First-principles data

At the r²SCAN level, Sr4Mo3O10 (I4/mmm) shows a volume of 13.3 Å³/atom. At the r²SCAN level, InMoO$_{3}$ (P-1) shows a bulk modulus of 189 GPa. According to r²SCAN, BeSiO$_{3}$ (R-3c) has a formation energy of -2.75 eV/atom. According to r²SCAN+U, RbCoO$_{2}$ (P-1) has a shear modulus of 14 GPa and a Young's modulus of 34 GPa. According to r²SCAN, Ni2Pd9CdTe2 (P4/mmm) has a density of 10.27 g/cm³, an energy above competing phases of 48 meV/atom, a cohesive energy of 3.92 eV/atom and a states at Fermi level of 0.33 per eV per atom. At the r²SCAN level, TaRuAs (Pnma) shows a formation energy of -0.44 eV/atom. At the r²SCAN+U level, Cu$_{2}$NiO$_{3}$ (P-1) shows a volume of 10.2 Å³/atom. At the r²SCAN+rVV10 level, the (001) surface of Ag2Al2Te3S (C2) shows a surface energy of 0.48 J/m2. According to HSE, boron carbide (B$_{4}$C) (Cc) has a computed band gap of 3.95 eV. When B4C (R-3m) is measured, the band gap is 2.09 eV (optical measurements). According to r²SCAN, aluminum orthoborate (AlBO$_{3}$) (Cc) has a shear modulus of 158 GPa and a Young's modulus of 388 GPa. According to r²SCAN, Ba$_{2}$OTe (Cmcm) has a density of 5.14 g/cm³ and a cohesive energy of 4.70 eV/atom. According to r²SCAN+rVV10, BaCr$_{2}$Te$_{4}$ (Pnma) has a density of 6.11 g/cm³, an energy above competing phases of 25 meV/atom, a cohesive energy of 3.72 eV/atom and a states at Fermi level of 0.05 per eV per atom. At the r²SCAN+rVV10 level, InAlSnO$_{4}$ (P4/nmm) shows a volume of 15.3 Å³/atom. According to r²SCAN, Ta$_{5}$Re$_{2}$Os$_{8}$Al$_{5}$ (I4/m) has a bulk modulus of 286 GPa. At the r²SCAN level, Ag2InI5 (C2) shows a magnetic moment of 0.00 μB/atom. At the r²SCAN+rVV10 level, HgZn$_{4}$Se$_{5}$ (P2$_{1}$) shows a formation energy of -0.70 eV/atom. According to r²SCAN+U, Fe$_{6}$GeO$_{8}$ (R-3) has a magnetic moment of 0.00 μB/atom. At the r²SCAN+rVV10 level, Sr$_{2}$SnC$_{3}$ (P2$_{1}$/m) shows a formation energy of -0.35 eV/atom. At the r²SCAN+rVV10 level, Li$_{26}$AgBi$_{9}$ (P31m) shows a magnetic moment of 0.00 μB/atom. According to r²SCAN, CrB2C2 (Pnnm) has a density of 3.94 g/cm³, an energy above competing phases of 131 meV/atom, a cohesive energy of 6.30 eV/atom and a states at Fermi level of 0.27 per eV per atom. According to r²SCAN+U, orthorhombic MnFeBO4 (Pnma) has a bulk modulus of 193 GPa. At the r²SCAN+rVV10 level, BiMoS3 (P1) shows a formation energy of -0.67 eV/atom. At the r²SCAN level, (ClF6)(BF4) (P4/n) shows a magnetic moment of 0.00 μB/atom. At the r²SCAN+rVV10 level, AlGe$_{5}$Bi$_{2}$ (Pm) shows a density of 6.54 g/cm³, an energy above competing phases of 50 meV/atom, a cohesive energy of 3.59 eV/atom and a states at Fermi level of 0.13 per eV per atom. According to r²SCAN, LaRhH$_{3}$ (Pm-3m) has a bulk modulus of 120 GPa. At the r²SCAN+rVV10 level, the (201) surface of C18H16N4S2 (P21/c) shows a surface energy of 0.12 J/m2. At the HSEsol level, CsPaSe$_{3}$ (P6$_{3}$/mmc) shows a formation energy of -1.55 eV/atom. At the r²SCAN level, a (2-1-16)-oriented Ni$_{8}$Ga$_{7}$Ge surface (R3) (no spin) shows a surface energy of 1.60 J/m2. At the r²SCAN level, Mn$_{3}$Ir$_{8}$PtB$_{4}$ (R3m) shows a largest atomic moment of 3.99 μB, a magnetisation of 0.00 T, a size of the spin polarisation at Fermi level of 0.00 % and a lead of parallel spins over the best other order of -95 meV per magnetic atom. At the HSE level, MgAl$_{2}$ZrN$_{4}$ (R-3m) shows a computed least direct gap of 3.09 eV and a computed band gap with spin-orbit coupling of 2.71 eV. According to r²SCAN, a (105)-oriented Ti$_{3}$W$_{5}$Ir$_{2}$ surface (P4/mmm) has a work function of 4.65 eV. According to r²SCAN+rVV10, 3C-silicon carbide has a bulk modulus of 229 GPa. In experiments on it, the bulk modulus is 224 GPa (β (cubic)).